{"formula": "MgO", "sg": "Fm-3m", "case": "Au on Mg's site", "xc": "DD-RSH-CAM", "remark": "spin-orbit coupling matters here, and is left out; less sure for a partly filled d or f shell; the host's gap may be too wide; this method missed its lab check", "(3+/2+) CTL above the VBM [eV]": 1.87, "(3+/2+) CTL below the CBM [eV]": 6.65, "(2+/+) CTL above the VBM [eV]": 2.35, "(2+/+) CTL below the CBM [eV]": 6.18, "(+/0) CTL above the VBM [eV]": 3.58, "(+/0) CTL below the CBM [eV]": 4.94}
{"formula": "molybdenite (MoS2)", "sg": "P6_3/mmc", "case": "In_Mo defect", "xc": "G₀W₀@r2SCAN + r2SCAN+rVV10 relaxation energies", "remark": "a lower state may be missing; a doubtful quasiparticle; not converged with the cell's size; not checked against measurements", "(0/-) CTL above the VBM [eV]": 0.49}
{"formula": "monoclinic ZrO2", "sg": "P2_1/c", "case": "Au_Zr defect", "xc": "r2SCAN with HSE06 band edges", "remark": "spin-orbit coupling matters here, and is left out; less sure for a partly filled d or f shell; the host's gap may be too narrow", "(+/-) CTL above the VBM [eV]": 1.50, "(+/-) CTL below the CBM [eV]": 3.71}
{"formula": "GeSi3", "sg": "P-4m2", "case": "Ca_Si defect, ordered alloy, 2g site coordinated by 2 Si and 2 Ge, mean distance 2.38 Å", "xc": "r2SCAN with HSE06 band edges", "remark": "a charge may not be stable; this method missed its lab check", "(-/2-) CTL above the VBM [eV]": 0.83, "(-/2-) CTL below the CBM [eV]": 0.09}
{"formula": "3C-SiC", "sg": "F-43m", "case": "B on C's site next to N on C's site, in its lowest form at each charge", "xc": "r²SCAN", "remark": "not checked against measurements", "(+/0) CTL above the VBM [eV]": 0.06, "pressure coefficient of ε(+1/0) − EV [meV/GPa]": 1, "d(EC − ET)/dp, +1/0 level [meV/GPa]": -4}
{"formula": "an extra Mg atom in amorphous SiO2 with one OH group to six Si", "case": "mean over cells' lowest sites", "xc": "DD-PBE0 on r2SCAN geometries", "remark": "not checked against measurements; the glass is a bond-switching model", "(2+/0) CTL above the VBM [eV]": 6.24}
{"formula": "added Ru atom in a-SiCN:H (H content 21 at.%)", "case": "cell average, taking the minimum-energy configuration from each cell", "xc": "r²SCAN", "remark": "not checked against measurements; the glass is a bond-switching model; the guest binds to a flaw of the glass in some cells", "(+/0) CTL above the VBM [eV]": 0.15, "(0/-) CTL above the VBM [eV]": 1.87}
{"formula": "β-Si3N4", "case": "Y_Si defect, ground-state configuration in each charge state", "xc": "HSE06", "remark": "not checked against measurements", "(+/0) CTL above the VBM [eV]": 0.39, "pressure coefficient of ε(+1/0) − EV [meV/GPa]": 57, "d(EC − ET)/dp, +1/0 level [meV/GPa]": -43}
{"formula": "α-quartz SiO2", "sg": "P3221", "case": "Pd on Si's site, net spin 0 μB at charge -2 and 1 μB at charge -3", "xc": "DD-r2SCAN", "remark": "an unsure charge correction; a lower state was found", "(2-/3-) CTL above the VBM [eV]": 9.42, "(2-/3-) CTL below the CBM [eV]": 1.16}
{"formula": "α-Al2O3", "sg": "R-3c", "case": "Se on O's site", "xc": "DD-RSH-CAM", "remark": "an unsure finite-size correction; the carriers may be the host's own; a charge may not be stable; the host's gap may be too wide", "(6+/5+) CTL above the VBM [eV]": 1.43, "(6+/5+) CTL below the CBM [eV]": 8.55}
{"formula": "YAG (Y3Al5O12)", "sg": "Ia-3d", "case": "Ta_i defect", "xc": "HSE06", "remark": "a lower state may be missing; spin-orbit coupling matters here, and is left out; less sure for a partly filled d or f shell; the host's gap may be too narrow; this method missed its lab check", "(+/-) CTL above the VBM [eV]": 5.80, "(+/-) CTL below the CBM [eV]": 0.50}
{"formula": "monoclinic HfO2", "case": "N_O-H_i pair, 3-coordinate O site, mean O–Hf bond length 2.08 Å, spin-only moments 1 μB (charge +3) and 0 μB (charge +2), charge +3 in a higher-lying local minimum", "xc": "HSE06", "remark": "it has rearranged away from the named sites; one charge is never the lowest (negative U); the pair isn't bound at some charges; the host itself traps this carrier about as well", "(3+/2+) CTL above the VBM [eV]": 0.54, "(3+/2+) CTL below the CBM [eV]": 5.18}
{"formula": "free-standing 2H-MoTe2 monolayer with Co at the Te site", "xc": "rev-vdW-DF2", "remark": "such values missed their lab check", "(+/0) CTL above the VBM [eV]": -0.05, "(+/0) CTL below the CBM [eV]": 1.16, "CTL (+1/0) w.r.t. vacuum [eV]": -5.13, "(0/-) CTL above the VBM [eV]": 1.00, "(0/-) CTL below the CBM [eV]": 0.11, "CTL (0/-1) w.r.t. vacuum [eV]": -4.08}
{"formula": "zinc-blende AlAs", "sg": "F-43m", "case": "Br on As's site", "xc": "G₀W₀@r2SCAN + r2SCAN relaxation energies", "remark": "not converged with the cell's size; not checked against measurements", "(2+/+) CTL above the VBM [eV]": 1.76, "(+/0) CTL above the VBM [eV]": 1.95}
{"formula": "wurtzite GaN", "case": "Mn_Ga-v_Ga pair, M_tot = 2 μ_B at q = -1, M_tot = 3 μ_B at q = -2", "xc": "HISS", "remark": "the spin is unsure; may be a broken-symmetry spin state; this method missed its lab check", "(-/2-) CTL above the VBM [eV]": 2.26, "(-/2-) CTL below the CBM [eV]": 1.80}
{"formula": "free-standing 2H-WSe2 monolayer with Cd at the W site", "xc": "HSE06", "remark": "such values missed their lab check", "(+/0) CTL above the VBM [eV]": 0.18, "(+/0) CTL below the CBM [eV]": 1.89, "CTL (+1/0) w.r.t. vacuum [eV]": -5.29, "(0/-) CTL above the VBM [eV]": 1.02, "(0/-) CTL below the CBM [eV]": 1.06, "CTL (0/-1) w.r.t. vacuum [eV]": -4.46}